Simulation summary

Task: estimate the r2SCAN+U result for NaTl2MoF6 [Fm-3m, No. 225].
Answer: calculated least direct gap 3.02 eV

Q: What does r²SCAN give for NaLaTcH7 [P-42_1m, No. 113]?
A: The calculated least direct gap is 2.09 eV.